DFT results

formula & symmetry & system & functional & result \\
\hline
RuNiPtAl2 & I4mm, #107 & - & DFT-r2SCAN & DOS within ~0.2 eV of EF 1.089 states/eV per atom \\
Pb2TiCrO6 & P4/mmm, #123 & - & DFT-PBE & DOS within ~0.2 eV of EF 0.314 states/eV per atom; DOS spin polarization near EF 100 %; maximum site-projected spin moment 1.899 μB \\
TiVO4 & I-4m2, #119 & (001) in-plane biaxial strain of +1.5% & DFT (LDA) & DOS within ~0.2 eV of EF 0.523 states/eV per atom; DOS spin polarization near EF 79.56 %; maximum site-projected spin moment 0.728 μB; ΔE vs. the undeformed cell 4.946 meV/atom; mean in-plane stress (negative in compression) 5.178 GPa \\
ZrV3Si2Ge2 & Pm & - & DFT-PBE & DOS within ~0.2 eV of EF 0.842 states/eV per atom \\